Calculated properties

Q: What does rev-vdW-DF2 give for the band of the Ge-Cl stretch of Cl bonded to Ge (one mode per cell) at the reacting site before the step Cl* + H* → HCl(g) (with one atom from each of two neighbouring top atoms that aren't dimerised (GeH-Cl and GeH-H); each site atom also has an outer H) on (2×1) Si(001) with H termination everywhere else (cell area 2.4 nm²) (remark: not checked against measurements)?
A: The infrared intensity (per cell, field normal to the surface) is 16 km/mol.

Q: What does DFT-PBEsol give for the band of the O-H stretch of OH bonded to Si (2 modes per cell) at the reacting site before the step O-H* + Si(nPr)Cl3 → O-Si(nPr)Cl2* + HCl on amorphous SiO2 with 4.1 OH per nm² (1.5 nm² cell) (remark: not checked against measurements; one small patch, and a learned potential made the glass)?
A: The infrared intensity (per cell, field normal to the surface) is 67 km/mol.